PBEsol+SOC predicts that substitutional Ge on the P site in Mg2BiPO6 (space group Cmcm, no. 63) (1 in 4) has a net magnetic moment of the simulation cell (spin only) of 1 Bohr magnetons, a max. atomic spin moment m_s of 0.508 Bohr magnetons and a largest absolute orbital contribution to an atom's magnetic moment of 0.000 Bohr magnetons.
rVV10 predicts that substitutional Rh on the Te site in InSiTe3 (space group P-31m, no. 162) (1 in 18) has a net magnetic moment of the simulation cell (spin only) of 0.920 Bohr magnetons and a max. atomic spin moment m_s of 0.361 Bohr magnetons.
DFT-r2SCAN gives substitutional N on the O site in SrB2MnO6 (space group R-3, no. 148) (1 in 24) a net magnetic moment of the simulation cell (spin only) of 11 Bohr magnetons and a max. atomic spin moment m_s of 2.674 Bohr magnetons.
DFT-PBEsol gives substitutional Hg on the Na site in potassium sodium aluminum phosphide (K2NaAlP2) (space group Ibam, no. 72) (10% Hg) (remark: doubtful: the moment doesn't fit the electron count, so bands are partly filled on this k-mesh) a net magnetic moment of the simulation cell (spin only) of 0.750 Bohr magnetons and a max. atomic spin moment m_s of 0.129 Bohr magnetons.